Compound & Space group & System & measured & Functional & Remark & Result \\
\hline
SnBaS$_{2}$ & Pm, monoclinic & - & SnBaS2 (monoclinic, P21/c): band gap = 2.4 eV & PBEsol & - & calculated bandgap 0.7 eV \\
ZrSn3S8 & R-3m & on the lattice of ZrSn3Se8 & - & r2SCAN+D3(BJ) & - & calculated direct gap E$_{g}$,dir 0.862 eV \\
SbAs3O4F4 & P1 & - & - & r2SCAN+D3(BJ) & - & E$_{form}$ -1.8 eV/atom \\
CuTi$_{5}$ & Cmmm, orthorhombic & - & - & HSE06 & - & average DOS within approximately ±0.2 eV of the Fermi level 0.780 states/eV per atom \\
Ag$_{3}$Ti & P6$_{3}$/mmc, hexagonal & - & - & EAM (force field) & - & bulk modulus B 110 GPa \\
hcp Al & P63/mmc & +0.8% uniaxial strain along [0001] & - & LDA (VWN) & - & average DOS within approximately ±0.2 eV of the Fermi level 0.408 states/eV per atom; average Fermi velocity 15.21 10⁵ m/s \\
Y$_{2}$S$_{2}$Te & P$\bar{3}$m1, trigonal & - & - & DD-PBE0 & - & calculated bandgap 2.3 eV \\
Mg2HfTaN4 & P2/m & - & - & SevenNet-0 (machine-learned potential) & without LO-TO splitting & ω$_{max}$(Γ) 538 cm-1 \\
Al₂AgCuTe₄ & I-4, tetragonal & - & - & r2SCAN & - & bulk modulus B 52 GPa \\
CS$_{14}$ & R$\bar{3}$m, rhombohedral & under 1.5 GPa pressure & - & HSE06+D3 & without LO-TO splitting & ω$_{max}$(Γ) 1566 cm-1 \\
Pt$_{2}$VS$_{3}$Se$_{3}$ & P3m1, trigonal & - & - & HSE06 & doubtful: it includes the strain energy of another functional's geometry & E$_{form}$ -0.6 eV/atom \\
Al3Se2S2 & C2/m & - & - & HSE06 & - & calculated bandgap 0.0 eV \\